- silicon (Fd-3m), ordered B-for-Si substitution (1 per 32 Si sites), Si31B (I-43m), uncharged cell, stretched in the [111] direction with all other strains free to relax: r2SCAN meta-GGA relative change in volume ΔV/V0 under 15% tensile strain 11.0 %, relative change in volume ΔV/V0 under 16.2% tensile strain 12.2 %, relative change in volume ΔV/V0 under 16.9% tensile strain 12.8 %
- aluminum nitride (P6_3mc), hexagonal wurtzite, (0001)[1-100] shear superimposed on a constant hydrostatic tensile preload of 2 GPa, other stresses relaxed, stress and strain zeroed after preloading: r2SCAN meta-GGA ΔV/V0 at shear strain γ = 21% -0.9 %, ΔV/V0 at shear strain γ = 24.5% -1.4 %, ΔV/V0 at shear strain γ = 28% -2.1 %, ΔV/V0 at shear strain γ = 29.6% -2.5 %, ΔV/V0 at shear strain γ = 31.5% -3.0 %, ΔV/V0 at shear strain γ = 35% -4.2 %
- gallium nitride (P6_3mc), wurtzite, (0001)[1-100] shear at a fixed hydrostatic pressure of 8 GPa, other stress components relaxed, stress and strain relative to the hydrostatic state: r2SCAN meta-GGA ΔV/V0 at shear strain γ = 1.4% 0.0 %, ΔV/V0 at shear strain γ = 3.5% 0.0 %, ΔV/V0 at shear strain γ = 7% -0.1 %, ΔV/V0 at shear strain γ = 10.5% -0.3 %, ΔV/V0 at shear strain γ = 14% -0.5 %, ΔV/V0 at shear strain γ = 17.5% -0.8 %
- aluminum (Fm-3m), one-dimensional strain normal to (111), laterally clamped: r2SCAN meta-GGA (remark: past the first instability in r2SCAN) relative change in volume ΔV/V0 under 18% tensile strain 18.0 %, relative change in volume ΔV/V0 under 21% tensile strain 21.0 %, relative change in volume ΔV/V0 under 24% tensile strain 24.0 %, relative change in volume ΔV/V0 under 27% tensile strain 27.0 %
- TaN (P-6m2), WC-type structure, under a constant hydrostatic pressure of 8 GPa, in tension along [0001], other stresses relaxed, stress and strain counted from the hydrostatic state: r2SCAN meta-GGA relative change in volume ΔV/V0 under 1% tensile strain 0.6 %, relative change in volume ΔV/V0 under 2.5% tensile strain 1.6 %, relative change in volume ΔV/V0 under 5% tensile strain 3.3 %, relative change in volume ΔV/V0 under 7.5% tensile strain 5.1 %, relative change in volume ΔV/V0 under 10% tensile strain 6.9 %, relative change in volume ΔV/V0 under 12.5% tensile strain 8.8 %